Calculated properties

Within r2SCAN+rVV10, a surface Ru atom (bonded to H and 9 Ru, and to B of the adsorbate; level with the adsorbate-free surface's top heavy atom; one of 3 alike) beside the adsorbed product of the step BH3 → BH2* + H* on Ru(0001) (clean surface) (coverage = 0.99/nm2) (remark: the product may have lower forms) is found to have a bond length Ru-H of 1.82 Å, a shortest bond length Ru-Ru of 2.58 Å, a longest bond length Ru-Ru of 2.84 Å and a bond length Ru-B (to the adsorbate) of 2.06 Å.